rhombohedral La$_{2}$Ni$_{3}$Ge(0001) [R$\bar{3}$m], slab: large; RPBE; S adsorption energy (RPBE) -2.42 eV
orthorhombic Pr$_{3}$Cu$_{4}$Sn$_{4}$(011) [Immm]; r²SCAN (remark: on (011), next to Pr and Sn); H$_{2}$ dissociation barrier relative to the adsorbed molecule at the r2SCAN level 0.61 eV; r2SCAN H$_{2}$(g) dissociative chemisorption barrier 0.428 eV; r2SCAN dissociative adsorption energy of H$_{2}$ (adjacent fragments) 0.14 eV; E$_{TS}$(H$_{2}$ dissociation, r²SCAN) 0.43 eV
cubic Mn$_{2}$CoRu [F$\bar{4}$3m]; the study of a magnetic slab (r²SCAN); surface enhancement of the magnetic moment of the most magnetic element 0.57 Bohr magnetons
Ba2In2O5 [Ima2]; py-sc-fermi, on r²SCAN's energies with HSE06's band edges; base-10 logarithm of the conduction-band electron concentration (cm⁻³) at T = 300 K 18.5; E$_{CBM}$ − E$_{F}$ (T = 300 K) -0.01 eV; common logarithm of the dissolved donor density N$_{D}$ in atoms per cubic centimetre 18.7
tetragonal TiPd$_{6}$Bi [P4/mmm]; r²SCAN+rVV10; volume per atom 15.8 A^3/atom
rhombohedral Zr$_{2}$Fe$_{3}$Ir [R$\bar{3}$m]; r²SCAN; E$_{f}$ -0.43 eV atom⁻¹
orthorhombic BaNi$_{2}$Cd [Pmma]; r²SCAN; incompressibility 45 GPa
trigonal Bi$_{4}$As$_{2}$Se$_{3}$ [P$\bar{3}$m1]; r²SCAN+D4 (remark: without spin-orbit coupling); calculated bandgap energy 0.57 eV
cubic Ti$_{8}$CN$_{7}$(100) [Fm$\bar{3}$m]; r²SCAN; surface energy σ 1.50 J/m^2
C16 Zr2Ni [I4/mcm], (001) surface, no spin; r²SCAN; work function φ 4.08 eV
Ruddlesden-Popper Ba$_{2}$ZrO$_{4}$ [I4/mmm]; a fit to the RPA's screening (on r²SCAN's bands); range-separation parameter μ 1.38 Å⁻¹
tetragonal Gd$_{2}$Ni$_{2}$Zn [P4/mbm]; r²SCAN; G 28 GPa; modulus of elasticity in tension 75 GPa
rhombohedral Ba$_{2}$MnTiO$_{6}$ [R$\bar{3}$m]; r²SCAN+U; G 78 GPa; modulus of elasticity in tension 198 GPa
tetragonal In$_{4}$As$_{3}$Se [I$\bar{4}$2m]; r²SCAN+rVV10; incompressibility 50 GPa
Na4OI2 [I4/mmm]; HSE; calculated bandgap energy 3.67 eV
orthorhombic K$_{2}$CdTe$_{2}$ [Ibam]; r²SCAN+rVV10; volumetric mass density 3.96 g/cm^3; cohesive energy (E$_{coh}$) 2.66 eV atom⁻¹
tetragonal YCuSb$_{2}$(111) [P4/nmm]; r²SCAN; surface energy σ 0.78 J/m^2
orthorhombic CoMoSeO$_{6}$ [P2$_{1}$2$_{1}$2]; r²SCAN+U+rVV10; net spin moment 0.00 μ_B/atom
tetragonal K$_{3}$Nb(O$_{2}$)$_{4}$ [I$\bar{4}$2m]; r²SCAN; G 19 GPa; modulus of elasticity in tension 48 GPa
trigonal ordered CdSe$_{0.8}$S$_{0.2}$(10$\bar{1}$0) [P3m1]; r²SCAN+rVV10; surface energy σ 0.45 J/m^2
rhombohedral NiMnF$_{6}$ [R$\bar{3}$]; r²SCAN+U; net spin moment 0.62 μ_B/atom; vs experimental value: saturation moment per atom = 0.569 μB (LiSbF6 type, 4.2 K, magnetization vs 1/H)
orthorhombic ScVO$_{3}$ [Ibca]; r²SCAN+U (remark: the magnetic order is undecided); net spin moment 0.40 μ_B/atom
tetragonal MnFe$_{2}$Co$_{3}$ [P4/mmm]; r²SCAN; volumetric mass density 8.25 g/cm^3; energy relative to competing phases 2 meV per atom; cohesive energy (E$_{coh}$) 4.68 eV atom⁻¹; density of states at the Fermi energy 0.15 per eV per atom
MAX-phase V$_{2}$GeC; r²SCAN; G 108 GPa; modulus of elasticity in tension 273 GPa